First-principles data

formula	symmetry	theory	result
VNi4Pd	F-43m	r²SCAN	Js 0.14 T; spin polarization at EF -15 %
Co2Pt	I4_1/amd	r²SCAN	compression modulus 224 GPa
Fr3AlF6	Fm-3m	r2SCAN shifted to the HSE06 gap	refractive index in the long-wavelength limit 1.55; high-frequency relative permittivity 2.39; optical constant n at 589 nm 1.56; Abbe number 85; lowest photon energy with direct absorption coefficient α_dir ≥ 1 μm⁻¹ 8.14 eV; calculated energy difference ΔE (absorption onset minus band gap) 0.39 eV
YFe3Co2	P6/mmm	r²SCAN	absorptive part of the interband relative permittivity at 0.5 eV 63; absorptive part of the interband relative permittivity at 0.75 eV 50; absorptive part of the interband relative permittivity at 1 eV 34; absorptive part of the interband relative permittivity at 1.25 eV 27; absorptive part of the interband relative permittivity at 1.5 eV 23; absorptive part of the interband relative permittivity at 2 eV 21
Mg2Pt3Zn	Cmmm	r²SCAN	5d-projected local density of states at the Fermi level per eV per platinum atom 0.13; 3d-projected local density of states at the Fermi level per eV per zinc atom 0.008
Ir2GeSi	P21/c	r²SCAN	average interband contribution to Im(ε) in the 800–2500 nm range 13
MgMn2Sb4O12	P1	r2SCAN+U shifted to the HSE06 gap	refractive index in the long-wavelength limit 1.97; high-frequency relative permittivity 3.88; optical constant n at 589 nm 2.03; long-wavelength birefringence 0.093; birefringence at 589 nm 0.091; Abbe number 19
Cs2AtBr7	I4/mmm	r2SCAN+rVV10	Vzz at the Cs nucleus 0.32 ×10²¹ V/m²; Cs-site field-gradient asymmetry parameter 0.00; Cs quadrupolar coupling magnitude 0.026 MHz; highest pure quadrupole resonance frequency of cesium 0.006 MHz; Vzz at the At nucleus -310 ×10²¹ V/m²; At-site field-gradient asymmetry parameter 0.00
La4GeBi	C2/c	r²SCAN	number of 4p electrons per germanium atom in filled states 2.7; DOS-weighted average of E − EF over occupied Ge 4p states -2.02 eV; number of 6s electrons per bismuth atom in filled states 1.6; DOS-weighted average of E − EF over occupied Bi 6s states -10.92 eV; number of 6p electrons per bismuth atom in filled states 3.6; DOS-weighted average of E − EF over occupied Bi 6p states -2.58 eV
CeBi2MnO6	R3	r2SCAN+U	calculated band gap 1.31 eV
CoOCl2	Immm	HSE06	calculated band gap 0.00 eV
CoInZrS3	Cmcm	r2SCAN shifted to the HSE06 gap	na(589 nm) 3.87; refractive index for 589 nm light polarised parallel to the b-axis 3.80; nc(589 nm) 4.09
FeIn2PuO8	Cmmm	HSE06	calculated minimum direct band gap 2.04 eV
Zn3Ni4Sb2O12	C2/c	r2SCAN+U	effective mass of electrons 0.32 m_e
Y2PtAg	Fm-3m	r²SCAN	absorptive part of the interband relative permittivity at 0.5 eV 106; absorptive part of the interband relative permittivity at 0.75 eV 38; absorptive part of the interband relative permittivity at 1 eV 17; absorptive part of the interband relative permittivity at 1.25 eV 11; absorptive part of the interband relative permittivity at 1.5 eV 7.3; absorptive part of the interband relative permittivity at 2 eV 3.2
MgRhAg2	P4/mmm	r²SCAN	average volume of magnesium atoms by Bader partitioning 5.7 Å3; average volume of rhodium atoms by Bader partitioning 21.5 Å3; average volume of silver atoms by Bader partitioning 18.6 Å3